Calculated properties

Formula, Space group, Theory, Alloy formation enthalpy from the P4/mmm parent compounds Cs5AgO2Te and Cs5AuO2Te [meV atom⁻¹]
Cs10AgAuO4Te2, I4/mmm, r²SCAN, 0.178